Computed values

compound; space group; case; functional; remark; energy of substitution [eV]
Hf2Zr2CN3; R3m; O(N) (next to 6 Zr), site fraction 1/12; r2SCAN; doubtful; -1.72